{"compound": "α-cristobalite SiO2(101) with 4.9 single silanols per nm²", "system": "band of the O-H stretch of weakly hydrogen-bonded OH bonded to Si (one mode per cell) at the reacting site before the step O-SiH3* + H2O → O-SiH2(OH)* + H2 (earlier: SiH3(NiPr2) binds at O-H and loses NiPr2 as HNiPr2), 1.6 nm² cell", "method": "rev-vdW-DF2", "remark": "not checked against measurements", "out-of-plane IR intensity per cell [km/mol]": 44}
{"compound": "ZrSiO4", "space_group": "I41/amd", "system": "P on Si's site, net spin 1 μB at charge 0 and 0 μB at charge -1, in a metastable form at charge 0", "method": "r²SCAN + one-dimensional multiphonon theory with HSE06 coupling", "remark": "one charge is never the lowest (negative U); it has rearranged away from the named sites; a lower electronic state was found; one vibration describes it poorly; other routes probably dominate; such values missed their lab check badly, and real capture can be far faster", "direct multiphonon-emission cross section for valence-band hole capture at 300 K, q = -1 [cm²]": 5.3e-20}
{"compound": "silyl-transfer reaction MoO₂I₂ + SiHCl₃ → MoO₂(SiCl₃)I + HI in the gas phase", "method": "ωB97X-D3(BJ)", "remark": "a species has a lower, rearranged form", "entropy of reaction at 298 K and 1 bar [J/(mol K)]": -8.9, "ZPE contribution to the enthalpy of reaction [kJ mol⁻¹]": -9.3}
{"compound": "Cl:Si₀.₅Ge₀.₅(100)-(2×1) with both atoms of every dimer singly Cl-terminated", "system": "Al atom (in CH3AlCl; bonded to C and Cl, and to 2 Cl of the surface) of reacted AlMe2Cl (split into CH3AlCl2 (with Cl from the slab, on Cl) and CH3 (on Si)), 0.82 nm⁻² coverage", "method": "PBEsol ΔSCF on r²SCAN+rVV10 geometries", "remark": "not checked against measurements; one random arrangement of the alloy; other products may be lower", "ΔBE(Al 2p3/2) vs. Al bonded to 2 C and Cl in AlMe2Cl(g) [eV]": -0.86}
{"compound": "paratellurite (TeO₂)", "system": "chlorine interstitial defect", "method": "r2SCAN", "remark": "this charge state isn't settled", "nearest-neighbour Cl–O distance, charge state +3 [Å]": 1.70}
{"compound": "aqueous-phase Si–O bond scission by HF + H₃O⁺ in the SiO₂ model cluster SiF₃-OSi(OH)F₂", "system": "3 more waters included explicitly, 1 mol dm⁻³ etchant with its components already associated, proceeds associatively", "method": "ωB97M-V/SMD//B3LYP-D4", "remark": "this method missed its lab check", "ΔG(isolated reactants → Si–O cleavage TS4) at 25 °C [kJ mol⁻¹]": 29.8, "ΔG of the product complex vs. separated reactants (25 °C) [kJ mol⁻¹]": 24.7}
{"compound": "wet-etch step in which aqueous HF₂⁻ breaks the Si-O bond of the SiO₂ cluster model SiF₃-OSiH₃", "system": "associative attack at 1 molar etchant, with 6 more water molecules included explicitly", "method": "ωB97M-V/C-PCM//B3LYP-D4", "remark": "this method missed its lab check; in ωB97M-V/SMD it lies below a neighboring minimum, so is no barrier from that side", "Gibbs free energy change at 25 °C from the isolated reactants to the third transition state (transfer of hydrogen) [kJ mol⁻¹]": -34.0}
{"compound": "hexagonal BN", "system": "boron on the nitrogen site complexed with a nitrogen vacancy, expt. lattice, Q = +1", "method": "r2SCAN", "remark": "such values missed their lab check, which had only other elements", "initial-state chemical shift of the boron 1s binding energy for one atom 3.2 Å from the centre of the defect, referenced to the perfect lattice [eV]": 1.09, "initial-state chemical shift of the boron 1s binding energy for one atom 3.9 Å from the centre of the defect, referenced to the perfect lattice [eV]": 1.29, "initial-state chemical shift of the boron 1s binding energy for one atom 4.4 Å from the centre of the defect, referenced to the perfect lattice [eV]": 1.34}
{"compound": "the gas-phase dissociation Nb(iPr)Cl4⁻ → Nb(iPr)Cl3 + Cl⁻", "method": "ωB97M-V//ωB97X-D3(BJ)", "remark": "not checked against measurements", "D(0 K) [eV]": 2.34}
{"compound": "gas-phase conversion of SiH₂Cl₂ to SiHCl₂SCH₃ via protonolysis by CH₃SH with release of H₂", "method": "ωB97M-V//ωB97X-D3(BJ)", "ΔH_rxn at 298 K [kJ mol⁻¹]": -52.9, "Gibbs free energy of reaction at 100 °C and 1 bar [kJ mol⁻¹]": -36.6, "Gibbs free energy of reaction at 200 °C and 1 bar [kJ mol⁻¹]": -32.2, "Gibbs free energy of reaction at 300 °C and 1 bar [kJ mol⁻¹]": -28.2, "Gibbs free energy of reaction at 400 °C and 1 bar [kJ mol⁻¹]": -24.4}
{"compound": "monoclinic Ga₂O₃", "system": "gallium-site beryllium complexed with gallium-site beryllium, charge -1, spin 1/2, on the Ga site with 4 O at a mean 1.84 Å and the Ga site with 4 O at a mean 1.84 Å, about Cs symmetry, nucleus: O with 2 Be at 1.81 Å and 1 Ga at 2.12 Å, with the most spin", "method": "PBEsol on HSE06 geometries", "¹⁷O isotropic hyperfine coupling constant [MHz]": -34.5, "anisotropic part b of the ¹⁷O hyperfine interaction (A∥ = a_iso + 2b) [MHz]": -104, "quadrupolar coupling constant χ of oxygen-17 [MHz]": -9.14, "N↑ − N↓ in the atom's Voronoi cell [electrons]": 0.695}
{"compound": "interstitial Bi in porous organosilicate glass (SiCOH) (methyl:Si ratio 2:3)", "system": "for q = 0, averaged over cells with only the lowest-energy site of each counted", "method": "PBEsol on r²SCAN geometries", "remark": "not checked against measurements; the glass is a bond-switching model", "insertion energy relative to bulk Bi [eV]": 2.82, "incorporation energy relative to an isolated Bi atom [eV]": -0.08}
{"compound": "NiCl₂* → NiCl* + Cl* step on Ni-terminated δ-Ni₂Si(100), indexed with b < a < c, at an H precoverage of 11.5 nm⁻²", "system": "surface cell area 1.05 nm²", "method": "harmonic transition-state theory on r²SCAN+rVV10//rev-vdW-DF2", "remark": "the same calculation in rev-vdW-DF2 missed its lab check on clean surfaces' barriers; the layer rearranges into a higher form than its reference, and a lower one may exist", "base-10 logarithm of the per-site reverse rate constant in s⁻¹ at 300 °C and unit coverages": 4.1}
{"compound": "amorphous HfO2 on monolayer MoS2", "system": "S atom (bonded to 3 Mo at 2.35 to 2.37 Å; 3.1 Å from the defect's centre; 1.5 Å into the monolayer MoS2 from the other interface) at an S vacancy (charge -2; spin moment 2 μB; 1.5 Å into the monolayer MoS2 from the interface) in a stack", "method": "PBEsol ΔSCF on HSE06+D3(BJ) geometries", "remark": "atoms' shifts narrowly missed their lab check; one small model of the interface; the mean of any spin-split line", "change in the same atom's S 2p binding energy on introducing the defect [eV]": -0.83}
{"compound": "gas-phase protolysis PtH(CH3)(cod) + H2 → PtH2(cod) + CH4", "system": "cod: 1,5-cyclooctadiene", "method": "PW6B95-D3(BJ)//ωB97X-D3(BJ)", "remark": "the same calculation in ωB97M-V missed its lab check on transition metals' reaction enthalpies", "ΔH_rxn at 298 K [kJ mol⁻¹]": -58.9}
{"compound": "O vacancy with added 2 H near the interface of SiO2 on Si(001) (model 2)", "system": "5.2 Å deep in a-SiO₂, measured from interface 1", "method": "HSE06", "remark": "one site in one model; shallow levels aren't counted", "charge state of lowest formation energy over the whole Si band gap [e]": 0.00}
{"compound": "V_N near the interfaces of Si₃N₄ on polar-terminated GaN", "system": "0.8 Å deep in GaN from interface 2, the N-polar (0001̄) face of GaN in contact with Si₃N₄, coordinated by 3 Ga and 1 Si", "method": "r2SCAN", "remark": "one site in one model; not converged with the cell's size; the same calculation in HSE06 missed its lab check", "defect effective U parameter centered on charge state 0 [eV]": -0.69, "defect effective U parameter centered on charge state -1 [eV]": 1.13, "defect effective U parameter centered on charge state -2 [eV]": 0.25}
{"compound": "wurtzite AlN", "space_group": "P63mc", "system": "Ge on Al's site next to interstitial H, charge -1, spin 1/2, about Cs symmetry", "method": "PBEsol on HSE06 geometries", "remark": "this charge is never the stable one", "sum of Al atomic spin populations [electrons]": 0.15, "sum of Ge atomic spin populations [electrons]": 0.26, "sum of H atomic spin populations [electrons]": 0.01, "sum of N atomic spin populations [electrons]": 0.57}
{"compound": "GaAs", "system": "gallium-site titanium, charge state -1, 2 unpaired electrons", "method": "r2SCAN", "Ti-As bond length (4 nearest As atoms) [Å]": 2.52, "Ti–As stretching force constant for the 4 nearest As neighbors [eV/Å²]": 6.6}
{"compound": "monoclinic ZrO2", "space_group": "P21/c", "system": "Sr on Zr's site, charge -1, spin 1/2, about C1 symmetry, nucleus: Zr with 7 O at 2.03 to 2.44 Å, 2.04 Å from the atom with the most spin", "method": "PBEsol on HSE06 geometries", "remark": "this charge is never the stable one; the isotropic part lacks core polarization", "⁹¹Zr dipolar hyperfine term T (A∥ = a_iso + 2T) [MHz]": 0.61}
{"compound": "aqueous reaction HF + H10F2N4Si4 (SMILES F[Si]1(F)N[SiH2]N[SiH2]N[SiH2]N1) → SiF3(NHSiH2NHSiH2NHSiH2NH2)", "system": "undissociated solutes at 1 mol L⁻¹ in pure water, no explicit solvent molecules", "method": "DLPNO-CCSD(T)/CBS//B3LYP-D4 plus ωB97M-V/SMD solvation", "remark": "checked against only a few measurements; the continuum hydrates HF too weakly", "free energy of reaction ΔGr (T = 25 °C) [kJ mol⁻¹]": -30.3}
{"compound": "wurtzite GaN", "space_group": "P63mc", "system": "Mn on Ga's site next to a vacancy of N, charge +2, spin 3/2, about Cs symmetry, nucleus: Ga with 4 N at 1.93 to 1.95 Å, 3.24 Å from the atom with the most spin, mean of 2 alike", "method": "HSE06", "remark": "may be spin-contaminated; the isotropic part lacks core polarization", "⁶⁹Ga isotropic hyperfine coupling [MHz]": 23.5, "b(⁶⁹Ga) (axial hf term, A∥ = a + 2b) [MHz]": 1.74}
{"compound": "wurtzite-phase ZnO(0001) with a bridging OH density of 5.6 nm⁻²", "system": "etch step *Zn + *OH + HF(g) + H2O(g) → *Zn-F + H2O(g) + H2O(g) (HF turning OH into H2O, with H2O as the proton's relay), 1.08 nm² surface cell", "method": "RPBE//r²SCAN+rVV10", "remark": "not checked against measurements; the polar slab has an unscreened field", "rxn energy (sep. reactants → sep. products, best site found) [eV]": -0.58}
{"compound": "La diffusion along the Σ5 (210)[001] symmetric tilt grain boundary in fcc Rh", "method": "r2SCAN", "remark": "this method missed its lab check", "ΔE_seg (reference: most stable solute site in bulk Rh, negative = segregation favored) [eV]": -3.39}
{"compound": "amorphous Ga-Zn oxide (Ga:Zn = 2:1)", "system": "O atom (of a hydroxyl; neighbours Ga at 1.88 Å (which has 5 O), Zn at 1.90 Å (4 O); H at 0.989 Å; 0.99 Å from the defect) at interstitial H (charge +1; as a hydroxyl; nearest metals Ga at 2.4 Å, Zn at 2.5 Å, Zn at 2.6 Å, Ga at 2.7 Å and Ga at 3.0 Å)", "method": "LAK on r²SCAN geometries", "remark": "such values missed their lab check; a learned potential made the glass; includes a lasting rearrangement of the glass", "¹⁷O quadrupole coupling constant (C_Q) [MHz]": 6.07, "electric-field-gradient (EFG) asymmetry η": 0.50}
{"compound": "Zr(CH3O)(MeCp)2(CH2) adsorbed on Si-terminated ZrSi2(021) (axes c < a < b)", "method": "rev-vdW-DF2", "shortest C–Si bond length between adsorbate and surface [Å]": 1.89, "shortest C–Zr bond length between adsorbate and surface [Å]": 2.54, "max. Zr-C bond length (adsorbate) [Å]": 2.58, "largest C-C bond length inside the adsorbate [Å]": 1.50, "Zr–O bond length in the adsorbate [Å]": 1.96, "C–O bond length in the adsorbate [Å]": 1.40}
{"compound": "sphalerite (ZnS)", "system": "zinc-site lead, charge +2, atom: S with 3 Zn at 2.42 Å and 1 Pb at 2.52 Å, 2.5 Å from the defect", "method": "r2SCAN", "net Bader charge on S in the ground state [e]": -0.79, "Δq_Bader(S) relative to the pristine bulk [e]": 0.15}
{"compound": "cubic BN (F-43m) containing 2.7×10²¹ cm⁻³ substitutional Ge on N sites (3.12% site fraction)", "system": "without spin-orbit coupling, r2SCAN cell size and shape kept as before doping, periodically spaced neutral dopants, local point group 3m", "method": "r2SCAN", "remark": "not checked against measurements; another form is close in energy, and other methods may prefer it", "calculated centroid of the majority-spin Ge p-derived in-gap level, measured from the valence band maximum [eV]": 1.84, "calculated bottom of the Ge p in-gap level in the majority-spin channel, referenced to the valence band maximum [eV]": 1.37, "calculated upper edge of the majority-spin Ge p in-gap level relative to the VBM [eV]": 2.15, "majority-spin Ge p gap-state occupancy [%]": 100, "Ge-projected weight of the majority-spin Ge p level within the bandgap [%]": 33}
{"compound": "the aqueous cleavage of the Si-C bond of Si(OH)F2-CH2SiH3 (a cluster model of SiC or SiCO) by HF with H3O⁺", "system": "3 further explicit waters, etchant at 1 mol/L, its parts already together, associative path", "method": "r²SCAN-D4/SMD//B3LYP-D4", "remark": "this method missed its lab check", "Gibbs energy of activation at 25 °C taken as the largest increase from the reactants or any preceding minimum [kJ mol⁻¹]": 135.0, "log10 k (Eyring, per bond, k in s⁻¹, 25 °C, 1 M preassociated etchant)": -10.9}
{"compound": "triclinic Ge₄Se₃S", "space_group": "P1̄", "system": "germanium-site gold, at the 2i position of the ordered alloy, a site surrounded by 1 S and 2 Se atoms at 2.53 Å on average", "method": "DD-RSH-CAM", "remark": "spin-orbit coupling matters here, and is left out; may be too deep; less sure for a partly filled d or f shell; a charge may not be stable; this method missed its lab check", "ε(3-/-) − Ev [eV]": 1.24, "Ec − ε(3-/-) [eV]": 0.18}
{"compound": "wurtzite Al₀.₆₇Sc₀.₃₃N(0001) film sandwiched between Ti-terminated TiN(111) electrodes under short-circuit conditions", "system": "8 cation planes thick, ordered alloy with zigzag chains of the rarer cation, rock-salt TiN strained to fit the film, single domain, with Al in place of the metal of the electrode's first plane at its top interface, polarized toward the top interface", "method": "TASK on r²SCAN+rVV10 geometries", "remark": "not checked against measurements; the electrode is strained by up to 5.6%", "shift in the top-interface electron SBH from the unmodified interface's [eV]": -0.02}
{"compound": "reaction Ni(CO)4(g) + Al(CH3)3(g) → NiAl(s) + 3/2 C2H6(g) + 4 CO(g)", "method": "optB88-vdW//rev-vdW-DF2", "remark": "this method missed its lab check, putting depositions too far uphill", "reaction energy without zero-point or thermal corrections [eV]": 0.69, "ΔrG at 200 °C, pi = 1 bar for every gas [eV]": -1.30, "ΔrG at 300 °C, pi = 1 bar for every gas [eV]": -1.69, "ΔrG at 400 °C, pi = 1 bar for every gas [eV]": -2.08}